* α-Al2O3 [R-3c], C on Al's site next to interstitial H, in its lowest form at each charge: HSE06 hybrid DFT (remark: depends on the cell's size; not checked against measurements) ε(+2/0) − E_VBM at ΔV/V = -1.5% (hydrostatic) 3.356 eV, ε(+2/0) − E_VBM at ΔV/V = +1.5% (hydrostatic) 3.490 eV, (+2/0) charge transition level above the VBM at -2% biaxial strain in the (001) plane 3.223 eV, (+2/0) charge transition level above the VBM at +2% biaxial strain in the (001) plane 3.405 eV, Fermi level above E_V at which the stable charge state changes between +2 and 0, for the lowest-energy defect orientation at -1% strain under uniaxial stress along [100] 3.392 eV, Fermi level above E_V at which the stable charge state changes between +2 and 0, for the lowest-energy defect orientation at +1% strain under uniaxial stress along [100] 3.425 eV
* m-hafnium oxide, Sn-on-Hf substitution adjacent to a S-on-O substitution, most favourable atomic arrangement for each defect charge: HSE06 hybrid DFT (remark: its two charges lie on unlike sites or axes; not checked against measurements) ε(+2/0) − E_VBM at ΔV/V = -1.5% (hydrostatic) 1.819 eV, ε(+2/0) − E_VBM at ΔV/V = +1.5% (hydrostatic) 1.791 eV, (+2/0) charge transition level above the VBM at -2% biaxial strain in the (001) plane 1.880 eV, (+2/0) charge transition level above the VBM at +2% biaxial strain in the (001) plane 1.774 eV, CTL (+2/0) referenced to the valence band edge at -1% strain, uniaxial loading along [100] 1.822 eV, CTL (+2/0) referenced to the valence band edge at +1% strain, uniaxial loading along [100] 1.785 eV
* 4H-silicon carbide, Ga-on-Si substitution adjacent to a Be-on-Si substitution, most favourable atomic arrangement for each defect charge: HSE06 hybrid DFT (remark: the spin is unsure; not checked against measurements) ε(0/-1) − E_VBM at ΔV/V = -1.5% (hydrostatic) 0.361 eV, ε(0/-1) − E_VBM at ΔV/V = +1.5% (hydrostatic) 0.351 eV, (0/-1) charge transition level above the VBM at +2% biaxial strain in the (001) plane 0.227 eV, Fermi level above E_V at which the stable charge state changes between 0 and -1, for the lowest-energy defect orientation at -1% strain under uniaxial stress along [100] 0.282 eV, Fermi level above E_V at which the stable charge state changes between 0 and -1, for the lowest-energy defect orientation at +1% strain under uniaxial stress along [100] 0.305 eV
* beta-Ga2O3 [C2/m], Be on Ga's site next to Ca on Ga's site, in its lowest form at each charge: HSE06 hybrid DFT (remark: the supercell may bias an open shell's anisotropy; not checked against measurements) ε(0/-1) − E_VBM at ΔV/V = -1.5% (hydrostatic) 1.530 eV, ε(0/-1) − E_VBM at ΔV/V = +1.5% (hydrostatic) 1.623 eV, (0/-1) charge transition level above the VBM at -2% biaxial strain in the (001) plane 1.429 eV, (0/-1) charge transition level above the VBM at +2% biaxial strain in the (001) plane 1.658 eV, CTL (0/-1) referenced to the valence band edge at -1% strain, uniaxial loading along [100] 1.536 eV, CTL (0/-1) referenced to the valence band edge at +1% strain, uniaxial loading along [100] 1.617 eV
* tetragonal hafnium silicate [I4₁/amd], La-on-Hf substitution adjacent to a B-on-Si substitution, most favourable atomic arrangement for each defect charge: HSE06 hybrid DFT (remark: the pair may not be bound; the supercell may bias an open shell's anisotropy; not checked against measurements) ε(-1/-2) − E_VBM at ΔV/V = -1.5% (hydrostatic) 1.860 eV, ε(-1/-2) − E_VBM at ΔV/V = +1.5% (hydrostatic) 1.814 eV, (-1/-2) charge transition level above the VBM at -2% biaxial strain in the (001) plane 1.986 eV, (-1/-2) charge transition level above the VBM at +2% biaxial strain in the (001) plane 1.692 eV, Fermi level above E_V at which the stable charge state changes between -1 and -2, for the lowest-energy defect orientation at -1% strain under uniaxial stress along [100] 1.873 eV, Fermi level above E_V at which the stable charge state changes between -1 and -2, for the lowest-energy defect orientation at +1% strain under uniaxial stress along [100] 1.803 eV